Computed values

GGA-PBEsol run on CaSc₄Pd₅, (110) film, thickness t ≈ 9 Å (ordered-cell indices), La substitution at the outermost Ca sites finished: average DOS within approximately ±0.2 eV of the Fermi level = 0.644 states/eV per atom